First-principles data

With DFT-r2SCAN, we obtain for the recoil ejection of H from the surface of Ge(100)-(2×1):SH,H (one SH and one H per dimer, same-side SH ordering along the row) (H recoil perpendicular to and away from the surface, site 0.89 Å below the outermost atom, 1 H–Ge surface bond, cell area 1.28 nm², 0 K) (remark: Bader's method divides the host's own bonds unreliably) a mean partial charge from Bader analysis on the germanium attached to it before momentum transfer of 0.30 e.